DFT results

When InTaSe2 (space group P-6m2) is calculated with r²SCAN, the magnetic moment is 0.00 μB per atom.
We ran r²SCAN on FeRh5Al6 (space group Immm) and found that its magnetic moment is 0.00 μB per atom.